Simulation summary

Q: What does r²SCAN give for the 36 Zn atoms in amorphous Ga-Zn oxide (Ga:Zn = 1:1) (defect-free, quenched sample 7) (remark: not checked against measurements; a learned potential made the glass)?
A: The mean initial-state Zn 1s binding-energy shift (of the 30 bonded to 4 O, relative to the mean of all) is 0.02 eV and the mean initial-state Zn 1s binding-energy shift (of the 6 bonded to 5 O, relative to the mean of all) is -0.08 eV.